HSEsol run on AlAgRuTi(100) slab (I-4m2, No. 119), 7.5 Å thick film finished: density of states within about 0.2 eV of the Fermi energy = 0.387 states/eV per atom
HISS run on Co2RuGeSi2 (P4mm, No. 99) finished: density of states within about 0.2 eV of the Fermi energy = 0.146 states/eV per atom, degree of spin polarisation around EF = 10.96 %, maximum local spin moment = 1.203 μB